First-principles data

According to RPBE//r²SCAN+rVV10, the reaction Cu* + Cl* + CH3SH(g) → Cu(SCH3)* + HCl(g) at a top Cu atom (originally bonded to 3 Cl) on CuCl surface with (110) orientation (simulation cell with a 1.60 nm² cross-section parallel to the surface) (remark: not checked against measurements; the whole slab distorted, so it may not be the real surface) has a ΔE_uptake of the ligand of -0.26 eV.
At the ωB97M-V//r²SCAN+rVV10 level, the reaction Al(NH2)2* + F* + NH3(g) → Al(NH2)3* + HF(g) at the added Al atom (originally bonded to 5 F) on α-AlF3(01-12) carrying one AlF3 adspecies (simulation cell with a 1.92 nm² cross-section parallel to the surface) (remark: not checked against measurements) shows a ΔE_uptake of the ligand of 0.59 eV.
At the RPBE//r²SCAN+rVV10 level, the reaction Y* + F* + Sn(acac)2(g) → Y(acac)* + SnF(acac)(g) at the added Y atom (originally bonded to 6 F) on YF3(010) plus one YF3 unit (simulation cell with a 1.66 nm² cross-section parallel to the surface) (remark: not checked against measurements) shows a ΔE_uptake of the ligand of -0.53 eV.
At the RPBE//r²SCAN+rVV10 level, the reaction Ni(NMe3)* + NMe3(g) → Ni(NMe3)2* at the added Ni atom (originally bonded to 4 Cl) on NiCl2(10-14) with one added NiCl2 unit (1.44 nm² cell) (remark: not checked against measurements) shows a ΔE_uptake of the ligand of 0.04 eV.
At the HSE06-D3(BJ)//r²SCAN+rVV10 level, the reaction Ga(N2H4)* + N2H4(g) → Ga(N2H4)2* at a top Ga atom (originally bonded to 5 F) on fivefold-coordinated site on GaF3(01-12) (simulation cell with a 2.01 nm² cross-section parallel to the surface) (remark: not checked against measurements; a state may be metastable) shows a ΔE_uptake of the ligand of -1.30 eV.
At the r²SCAN+rVV10 level, the reaction Si(OiPr)2* + iPrOH(g) → Si(OiPr)3* + H* (on O) at a top Si atom (originally bonded to 4 O) on a-SiO2 carrying 1.4 free OH nm⁻² (simulation cell with a 1.45 nm² cross-section parallel to the surface) (remark: not checked against measurements; a state may be metastable; another Si also takes a fifth neighbour, which the equation doesn't show; one patch of a glass that a learned potential made; the site is in a strained three-membered ring; the surface is metastable, as it has a lower form) shows a ΔE_uptake of the ligand of -0.72 eV.
At the RPBE//r²SCAN+rVV10 level, the reaction Y* + CH3SH(g) → Y(SCH3)* + H* (on O) at a top Y atom (originally bonded to 5 O) on bare (111) facet of bixbyite-structured Y2O3 (simulation cell with a 1.94 nm² cross-section parallel to the surface) (remark: not checked against measurements; a state may be metastable) shows a ΔE_uptake of the ligand of -1.23 eV.
According to RPBE//r²SCAN+rVV10, the reaction Cu* + I* + CH4(g) → Cu(CH3)* + HI(g) at a top Cu atom (originally bonded to 3 I) on CuI surface with (110) orientation (simulation cell with a 1.52 nm² cross-section parallel to the surface) (remark: not checked against measurements; includes a rearrangement of the surface) has a ΔE_uptake of the ligand of 2.59 eV.
At the ωB97M-V//r²SCAN+rVV10 level, the reaction Zr(PMe3)* + PMe3(g) → Zr(PMe3)2* at a top Zr atom (originally bonded to 6 F) on amorphous ZrF4 (a-ZrF4) (simulation cell with a 1.39 nm² cross-section parallel to the surface) (remark: not checked against measurements; a state may be metastable; one site of one small amorphous model) shows a ΔE_uptake of the ligand of -0.97 eV.
According to rev-vdW-DF2//r²SCAN+rVV10, the reaction Zr(OH)2* + F* + H2O(g) → Zr(OH)3* + HF(g) at a top Zr atom (originally bonded to 6 F) on β-ZrF4(100) (1.54 nm² cell) (remark: not checked against measurements) has a ΔE_uptake of the ligand of 0.38 eV.
At the HSE06-D3(BJ)//r²SCAN+rVV10 level, the reaction In(SCH3)2* + F* + CH3SH(g) → In(SCH3)3* + HF(g) at a top In atom (originally bonded to 6 F) on InF3(01-12) (1.17 nm² cell) (remark: not checked against measurements; a state may be metastable) shows a ΔE_uptake of the ligand of 0.23 eV.
According to HSE06-D3(BJ)//r²SCAN+rVV10, the reaction Sc* + pyridine(g) → Sc(py)* (py = pyridine) at a top Sc atom (originally bonded to 6 F) on ScF3(100) (6-fold coordinated site) (simulation cell with a 1.62 nm² cross-section parallel to the surface) (remark: not checked against measurements; a state may be metastable) has a ΔE_uptake of the ligand of -1.37 eV.
At the rev-vdW-DF2//r²SCAN+rVV10 level, the reaction Pb(HCOO)* + F* + HCOOH(g) → Pb(HCOO)2* + HF(g) at a top Pb atom (originally bonded to 7 F) on β-PbF2(111) (1.35 nm² cell) (remark: not checked against measurements; may include a rearrangement of the surface) shows a ΔE_uptake of the ligand of 0.23 eV.
At the r²SCAN+rVV10 level, the reaction La* + PEt3(g) → La(PEt3)* at a top La atom (originally bonded to 9 F) on LaF3(0001) (1.33 nm² cell) (remark: not checked against measurements) shows a ΔE_uptake of the ligand of -1.11 eV.
According to rev-vdW-DF2//r²SCAN+rVV10, the reaction Sn* + F* + CF3COOH(g) → Sn(CF3COO)* + HF(g) at a top Sn atom (originally bonded to 5 O and 1 F) on fluorinated (110)-oriented rutile SnO2 with a surface fluorine concentration of 9.3 atoms nm⁻² (simulation cell with a 1.29 nm² cross-section parallel to the surface) (remark: not checked against measurements; sensitive to the slab's thickness) has a ΔE_uptake of the ligand of 0.11 eV.
According to rev-vdW-DF2//r²SCAN+rVV10, the reaction Mg(SCH3)* + F* + CH3SH(g) → Mg(SCH3)2* + HF(g) at a top Mg atom (originally bonded to 5 F) on MgF2 surface with (110) orientation (simulation cell with a 1.58 nm² cross-section parallel to the surface) (remark: not checked against measurements; a state may be metastable) has a ΔE_uptake of the ligand of 1.53 eV.